gaseous GeF4, name: germanium tetrafluoride
functional: B2GP-PLYP-D3(BJ)//ωB97X-D3(BJ)
vertical ionisation energy (VIE): 15.72 eV

[Mg(NH2OH)(H2O)5]2+ = [Mg(NH2OH)(OH)(H2O)4]+ + H+ (aqueous), ligand, in any protonation state: hydroxylamine
functional: PBE0-D3(BJ)/SMD//B3LYP-D4 with no outer waters and a literature proton hydration energy
remark: the same calculation in ωB97M-V/SMD missed its lab check; the method's mean absolute error on like measurements is 4.1 log units
ionisation constant pKa at 25 °C: 9.1

substitutional C on the P site in freestanding single-layer black phosphorus
functional: r2SCAN+rVV10 + SOC
remark: such values missed their lab check
(0/-1) acceptor level above the valence band: 0.76 eV
(0/-1) acceptor level below the conduction band: 0.27 eV
absolute (0/-1) transition level (vacuum level = 0): -4.43 eV

methylated amorphous SiO2 (a model of SiOCH), with 2.8 Si-CH3 and 1.4 OH per nm², carrying the product of O-H* + RuCpEt(CO)2 → O-RuEt(CO)2* + CpH, reaction RuEt(CO)2* + H2 → RuH(CO)2* + C2H6, simulation cell cross-section 1.45 nm²
functional: r2SCAN+rVV10
remark: not checked against measurements; one patch of a glass that a learned potential made; the adsorbed molecule has a nearly broken bond; the slab may have a lower form
activation energy from the adsorbed state: 0.06 eV

H2O(ads) on Ru(0001)
functional: optB88-vdW//rev-vdW-DF2
remark: the same calculation in rev-vdW-DF2 missed its lab check on binding energies
free energy of adsorption with harmonic vibrational contributions at 200 °C and 10 Pa: 0.45 eV
free energy of adsorption with harmonic vibrational contributions at 300 °C and 10 Pa: 0.65 eV
free energy of adsorption with harmonic vibrational contributions at 400 °C and 10 Pa: 0.85 eV

C at an interstitial site of the asymmetric 104° (2 -3 5)/(-1 0 -1) grain boundary in NiSi with the MnP structure, site at rank 1 of 147 in descending stability according to a machine-learned interatomic potential, solute atoms per area 0.79 nm⁻²
functional: r2SCAN
remark: not checked against measurements; may depend on the cell's size
ΔE_seg relative to the lowest-energy bulk site in NiSi (negative values favor segregation): -1.67 eV

W2 cluster on defective freestanding 1L-MoS2, with 1 of every 16 top-face S atoms missing, lowest-energy isomer identified, without surface reaction
functional: PBEsol
remark: the same calculation in r2SCAN+rVV10 missed its lab check; each separated part has a vacancy of its own; rests on an intact structure that is metastable against reacting with the surface; the flat form isn't level
Eb/n relative to isolated adatoms (positive = attractive): 0.35 eV
E_detach (one atom to an isolated adatom): 0.70 eV

ZnF2-loss channel giving ZnF2⁻ in gas-phase DEA to (ZnF2)2
functional: ωB97M-V//ωB97X-D3(BJ)
remark: not checked against measurements
thermochemical onset at 0 K: 0.40 eV